With HSE06 hybrid DFT, we obtain for a neutral Pb interstitial in Pb7S3Se4 in Cm (42-atom cell, from the pure elements) (remark: doubtful: it includes the strain energy of another functional's geometry) a formation enthalpy of 2.79 eV.